At the LAK on r2SCAN geometries level, a Zn atom (bonded to 5 O; 2.93 Å from the defect) at interstitial H (charge +1; as a hydroxyl; nearest metals Ga at 2.4 Å, Zn at 2.4 Å, Zn at 2.4 Å, Zn at 2.7 Å and Zn at 2.9 Å) in non-crystalline Ga-Zn oxide of metal composition Ga:Zn = 1:2 (remark: such values missed their lab check; a learned potential made the glass; includes a lasting rearrangement of the glass) shows a C_Q(⁶⁷Zn) of -29.4 MHz. At the r2SCAN meta-GGA level, a Zn atom (bonded to 3 O; to 4 O without the defect; 2.16 Å from the defect) at an O vacancy (charge 0; the missing O was bonded to 1 In, 1 Ga and 2 Zn; nearest metals Ga at 1.5 Å, In at 1.9 Å, Zn at 2.2 Å, Zn at 2.5 Å and In at 3.5 Å) in InGaZnO4 (amorphous, quench rate = 270 K/ps) (remark: such values missed their lab check; a learned potential made the glass) shows a C_Q(⁶⁷Zn) of 43.8 MHz and a quadrupolar asymmetry parameter ηQ of 0.70. According to LAK on r2SCAN geometries, a Zn atom (bonded to 4 O at 1.98 to 2.04 Å) in amorphous In-Zn oxide (In:Zn = 1:5) (defect-free, quenched sample 1) (remark: such values missed their lab check; a learned potential made the glass) has a C_Q(⁶⁷Zn) of -18.7 MHz. At the r2SCAN meta-GGA level, a Zn atom (bonded to 4 O at 1.96 to 2.02 Å) in amorphous In-Ga-Zn oxide (In:Ga:Zn = 1:3:2) (defect-free, quenched sample 2) (remark: such values missed their lab check; a learned potential made the glass) shows a C_Q(⁶⁷Zn) of 13.1 MHz and a quadrupolar asymmetry parameter ηQ of 0.76. At the r2SCAN with semicore states level, a Zn atom (bonded to 5 O at 1.93 to 2.23 Å) in non-crystalline In–Ga–Zn oxide with [In]:[Ga]:[Zn] = 2:1:2 (quenched sample no. 3, free of defects) (remark: such values missed their lab check; a learned potential made the glass) shows a C_Q(⁶⁷Zn) of 36.5 MHz. According to LAK on r2SCAN geometries, a Zn atom (bonded to 4 O; 2.81 Å from the defect) at interstitial H (charge -1; as a hydroxyl; nearest metals Zn at 2.4 Å, In at 2.5 Å, Zn at 2.6 Å, In at 2.6 Å and Zn at 2.8 Å) in non-crystalline In-Zn oxide of metal composition In:Zn = 1:3 (remark: such values missed their lab check; a learned potential made the glass; metals trap two of the electrons, and in HSE06 such forms are almost never as stable as charge +1; includes a lasting rearrangement of the glass; the sign means little, as η is near 1) has a C_Q(⁶⁷Zn) of -21.2 MHz. According to HSE06 on r2SCAN geometries, a Zn atom (bonded to 5 O at 1.95 to 2.22 Å) in non-crystalline In–Ga–Zn oxide with [In]:[Ga]:[Zn] = 3:1:2 (quenched sample no. 6, free of defects) (remark: such values missed their lab check; a learned potential made the glass) has a C_Q(⁶⁷Zn) of -16.8 MHz. According to HSE06 on r2SCAN geometries, a Zn atom (bonded to 4 O at 1.94 to 2.09 Å) in amorphous In-Ga-Zn oxide (In:Ga:Zn = 1:1:2) (defect-free, quenched sample 2) (remark: such values missed their lab check; a learned potential made the glass) has a C_Q(⁶⁷Zn) of 30.9 MHz. According to r2SCAN with semicore states, a Zn atom (bonded to 4 O at 1.89 to 2.32 Å) in non-crystalline In–Ga–Zn oxide with [In]:[Ga]:[Zn] = 1:1:4 (quenched sample no. 4, free of defects) (remark: such values missed their lab check; a learned potential made the glass) has a C_Q(⁶⁷Zn) of 38.3 MHz. At the r2SCAN meta-GGA level, a Zn atom (bonded to 4 O; 3.95 Å from the defect) at an O vacancy holding one H (charge +1; as H on metal; the missing O was bonded to 3 Ga; nearest metals Ga at 1.8 Å, Ga at 2.0 Å, Ga at 2.3 Å, Ga at 3.3 Å and Zn at 3.4 Å) in amorphous Ga-Zn oxide (Ga:Zn = 2:1) (remark: such values missed their lab check; a learned potential made the glass) shows a C_Q(⁶⁷Zn) of -27.7 MHz and a quadrupolar asymmetry parameter ηQ of 0.75. At the LAK on r2SCAN geometries level, a Zn atom (bonded to 4 O at 1.87 to 2.11 Å) in non-crystalline Ga-Zn oxide of metal composition Ga:Zn = 1:5 (quenched sample no. 2, free of defects) (remark: such values missed their lab check; a learned potential made the glass; the sign means little, as η is near 1) shows a C_Q(⁶⁷Zn) of 22.9 MHz. According to r2SCAN with semicore states, a Zn atom (bonded to 4 O at 1.92 to 2.01 Å) in non-crystalline In–Ga–Zn oxide with [In]:[Ga]:[Zn] = 5:1:6 (quenched sample no. 1, free of defects) (remark: such values missed their lab check; a learned potential made the glass) has a C_Q(⁶⁷Zn) of 18.1 MHz. At the r2SCAN meta-GGA level, a Zn atom (bonded to 4 O at 1.89 to 2.05 Å) in non-crystalline In–Ga–Zn oxide with [In]:[Ga]:[Zn] = 2:1:1 (quenched sample no. 7, free of defects) (remark: such values missed their lab check; a learned potential made the glass) shows a C_Q(⁶⁷Zn) of 24.4 MHz and a quadrupolar asymmetry parameter ηQ of 0.51. According to LAK on r2SCAN geometries, a Zn atom (neighbours O at 1.98, 2.00 and 2.05 Å; H at 1.62 Å; nearest metal Zn at 3.00 Å; 1.62 Å from the defect) at an O vacancy holding one H (charge -1; as H on metal; the missing O was bonded to 1 Ga and 2 Zn; nearest metals Ga at 1.5 Å, Zn at 1.7 Å, Zn at 1.8 Å, Zn at 2.7 Å and Ga at 3.3 Å) in non-crystalline In–Ga–Zn oxide with [In]:[Ga]:[Zn] = 1:3:6 (remark: such values missed their lab check; a learned potential made the glass; metals trap two of the electrons, and in HSE06 such forms are almost never as stable as charge +1) has a C_Q(⁶⁷Zn) of 18.3 MHz and a quadrupolar asymmetry parameter ηQ of 0.45. At the r2SCAN with semicore states level, a Zn atom (bonded to 4 O at 1.92 to 1.99 Å) in non-crystalline In–Ga–Zn oxide with [In]:[Ga]:[Zn] = 4:2:3 (quenched sample no. 4, free of defects) (remark: such values missed their lab check; a learned potential made the glass) shows a C_Q(⁶⁷Zn) of 29.4 MHz. According to LAK on r2SCAN geometries, a Zn atom (neighbours O at 1.92, 1.95 and 1.99 Å; H at 1.71 Å; nearest metal In at 3.21 Å; 1.71 Å from the defect) at interstitial H (charge -1; as H on metal; nearest metals Zn at 1.7 Å, In at 1.9 Å, In at 2.9 Å, Zn at 3.1 Å and In at 3.5 Å) in non-crystalline In–Ga–Zn oxide with [In]:[Ga]:[Zn] = 5:1:3 (remark: such values missed their lab check; a learned potential made the glass; usually not the lowest form at this charge; includes a lasting rearrangement of the glass) has a C_Q(⁶⁷Zn) of -13.4 MHz and a quadrupolar asymmetry parameter ηQ of 0.76. According to HSE06 on r2SCAN geometries, a Zn atom (bonded to 4 O; 2.49 Å from the defect) at interstitial H (charge +1; as a hydroxyl; nearest metals Zn at 2.5 Å, Zn at 2.5 Å, In at 2.8 Å, In at 2.9 Å and In at 3.1 Å) in non-crystalline In-Zn oxide of metal composition In:Zn = 1:1 (remark: such values missed their lab check; a learned potential made the glass) has a C_Q(⁶⁷Zn) of 20.4 MHz. At the r2SCAN meta-GGA level, a Zn atom (bonded to 4 O and 1 H; to 5 O without the defect; 1.84 Å from the defect) at an O vacancy holding one H (charge +1; as H on metal; the missing O was bonded to 1 In and 2 Zn; nearest metals Zn at 2.0 Å, Zn at 2.2 Å, In at 2.5 Å, Zn at 3.0 Å and In at 3.1 Å) in amorphous In-Ga-Zn oxide (In:Ga:Zn = 2:1:3) (remark: such values missed their lab check; a learned potential made the glass; the sign means little, as η is near 1) shows a C_Q(⁶⁷Zn) of 22.6 MHz and a quadrupolar asymmetry parameter ηQ of 0.91.